crystal; symmetry; system; theory; result
intermetallic Pd5Ag; -; (010)-oriented film, about 12 Å thick; DFT (PBEsol); work function 5.2 eV
Mo2GaC MAX phase; -; lithium substituting for molybdenum (LiMo), 1 in 16; DFT (r2SCAN); "lattice constant a 3.046 Å; lattice constant c 13.13 Å; mean distance from the doped site to its 3 nearest neighbours 2.108 Å; change in volume per atom -0.638 %"
NaAcTe2; -; (11-20) film, about 9 Å thick ({110} on the underlying cubic axes), with La for the outermost Ac; DFT (r2SCAN); ionization energy 4.9 eV
K4Ca4AsP3; I4mm; -; DFT-LDA; computed band gap 1.4 eV